* Ag3TeSe3Br (space group R3m): HSE V/N 29 Å³ per atom
* Sc3AuIn2 (space group P4/mmm): PET-MAD-S 1.6 (machine-learned potential) ΔH_f -0.6 eV atom⁻¹
* ReSeTe, sheet: HSE ionization potential 5.3 eV
* Mn6Co5Ge (space group Cmmm): r²SCAN lowest zone-center optical phonon frequency (negative if imaginary) 108.3 1/cm
* Fe3Co2 (space group P4/mmm), (101) surface, 11.0 Å film: GAM net magnetization 2.4 μB/atom
* HfZrCS (11-20) (space group R3m), t_film = 10.1 Å: GGA-PBEsol E_vac − E_F 3.5 eV
* MgPd5Te (space group P4/mmm): PBEsol+DMFT max. long-lived d moment (PM state) 0.016 μ_B, largest instantaneous d-electron local moment 0.611 μ_B
* Cu5Sn (space group F-43m), v_Cu^× (6-fold site), 24-atom host supercell: GGA-PBEsol electronic density of states near the Fermi level (within about 0.4 eV) 0.400 states/eV per atom